Calculated properties

[G0W0@ωB97X-D3(BJ)//ωB97X-D3(BJ)] gaseous BCl(PH3), name: chloro(phosphine)boron (remark: not checked against measurements; a ground state's spin is unsure): binding energy of occupied level 6 (counted from the highest, with levels of like energy grouped) = 20.8 eV, binding energy of occupied level 7 (counted from the highest, with levels of like energy grouped) = 26.8 eV